crystal, method, remark, result
adsorbed C atom (C_ad) on free-standing monolayer 1T-SnS2, DFT-HSE06, the same atoms are lower as another defect; not checked against measurements, formation energy when neutral (from graphite) 4.57 eV
C adatom on a freestanding 2H-WS2 monolayer, rev-vdW-DF2, the same atoms are lower as another defect; not checked against measurements, formation energy when neutral (from graphite) 5.97 eV
Ir on Pt's site beside a vacancy of Se in free-standing monolayer 1T-PtSe2, DFT-HSE06, "depends on the cell's size; a hybrid suits the metal reservoir poorly; a lower bound, as the guest's own compounds aren't counted; not checked against measurements", "defect formation energy in the neutral charge state, Pt-rich limit, bulk fcc Ir as the Ir reservoir 1.74 eV; defect formation energy in the neutral charge state, Se-rich limit, bulk fcc Ir as the Ir reservoir 0.96 eV"
monolayer puckered SnS (free-standing) containing Ge_Sn, DFT-HSE06, "a lower bound, as the guest's own compounds aren't counted; not checked against measurements", neutral dopant formation energy in Sn-rich conditions with diamond-structure Ge as the dopant reference 0.41 eV; neutral dopant formation energy in S-rich conditions with diamond-structure Ge as the dopant reference -0.40 eV
Si substituting for Mo in free-standing monolayer 2H-MoS2, r2SCAN+rVV10, not checked against measurements, formation energy when neutral (from diamond-structure Si and bcc Mo) 4.18 eV
Nb on W's site in free-standing monolayer WSi2N4, DFT-HSE06, not checked against measurements, neutral-defect formation energy versus bcc Nb and bcc W -0.29 eV
substitutional defect (O2)_Se in an unsupported 2H-MoSe2 monolayer, r2SCAN+rVV10, "a lower bound, as the guest's own compounds aren't counted; not checked against measurements", "E_f (q = 0, Mo-rich, μ_O from O2 gas) -2.51 eV; E_f (q = 0, Se-rich, μ_O from O2 gas) -1.49 eV"
P on In's site in free-standing monolayer InSe, r2SCAN+rVV10, not checked against measurements, formation energy when neutral (from black P and solid In) 2.46 eV